[DFT (r2SCAN)] Sc-Au-Al compound ScAuAl2 (space group Cmcm, No. 63): Al quadrupolar coupling constant CQ (absolute value) = 2.72 MHz, Al NQR frequency ν_NQR (highest line) = 0.807 MHz